Calculations on ZrSi2 (space group Cmcm) (C49 structure, axes c < a < b, in shear on (010) along [001], other stresses relaxed) with RPBE (remark: not checked against measurements) yield an engineering shear strain at peak shear stress of 17.5 %. With RPBE, we obtain for MgAl2O4 (space group Fd-3m) (spinel, (111)[1-10] shear, all other stress components relaxed) (remark: not checked against measurements; in r2SCAN an instability sets in before the peak) an engineering shear strain at peak shear stress of 40.3 %. With DFT-PBEsol, we obtain for SiC (space group F-43m) (in shear on (001) along [110], other stresses relaxed) (remark: not checked against measurements) an engineering shear strain at peak shear stress of 29.8 %. With DFT-PBEsol, we obtain for TiO2 (space group P42/mnm) (rutile-type, [001] shear of (010) planes, otherwise stress-free) (remark: not checked against measurements; in r2SCAN an instability sets in before the peak) an engineering shear strain at peak shear stress of 33 %. With RPBE, we obtain for PdSi (space group Pnma) (structure type MnP, b < a < c, shear plane (010), shear direction [100], all other σ_ij = 0) (remark: not checked against measurements) an engineering shear strain at peak shear stress of 19.2 %. Calculations on Al3Sc (space group Pm-3m) (L12 structure, in shear on (001) along [110], other stresses relaxed) with RPBE (remark: not checked against measurements; in r2SCAN an instability sets in before the peak) yield an engineering shear strain at peak shear stress of 28 %. Calculations on TaAl3 (space group I4/mmm) (D0₂₂, (110)[1-10] shear, other stress components relaxed) with RPBE (remark: not checked against measurements; in r2SCAN an instability sets in before the peak) yield an engineering shear strain at peak shear stress of 17.5 %. Calculations on Rh2Si (space group Pnma) (structure type Co2Si, b < a < c, shear plane (010), shear direction [100], all other σ_ij = 0) with DFT (r2SCAN) (remark: not checked against measurements) yield an engineering shear strain at peak shear stress of 14 %. Calculations on BN (space group P63/mmc) (layered hexagonal structure, (10-10)[-12-10] shear, other stresses relaxed) with r²SCAN+rVV10 (remark: not checked against measurements; in r2SCAN+rVV10 an instability sets in before the peak) yield an engineering shear strain at peak shear stress of 38.5 %. Calculations on TiB2 (space group P6/mmm) (AlB2-type structure, in shear on (10-10) along [-12-10], other stresses relaxed) with DFT-PBEsol (remark: not checked against measurements) yield an engineering shear strain at peak shear stress of 31.5 %. With RPBE, we obtain for CdS (space group P63mc) (wurtzite structure, in shear on (0001) along [1-100], other stresses relaxed) (remark: not checked against measurements) an engineering shear strain at peak shear stress of 31.5 %. With RPBE, we obtain for WC (space group P-6m2) (WC prototype, fully relaxed shear in the (10-10)[0001] slip system) (remark: not checked against measurements) an engineering shear strain at peak shear stress of 14.9 %.